DFT results

Pa3As (Pm-3m), (111) surface
functional: DFT (PBE)
surface energy: 1.3 J/m²

ThCr2Si2-type BaNi2As2, (001) surface, spin polarisation off
functional: DFT (r2SCAN)
surface energy: 0.7 J/m²

Rb2CuHS2 (P21/m), (10-1) surface
functional: r²SCAN+rVV10
surface energy: 0.3 J/m²

chalcopyrite NaPN2 (I-42d), (101) surface
functional: DFT (r2SCAN)
remark: may be polar
surface energy: 1.9 J/m²

CeRh (Cmcm), (111) surface
functional: DFT (PBE)
surface energy: 1.0 J/m²

MgMo4B4 (P-4m2), (001) surface
functional: r²SCAN+rVV10
surface energy: 1.9 J/m²

RbTl2F3 (C2/c), (010) surface
functional: r²SCAN+rVV10
surface energy: 0.1 J/m²

LaThTc3Os (P-3m1), (0001) surface
functional: DFT (PBE)
surface energy: 1.3 J/m²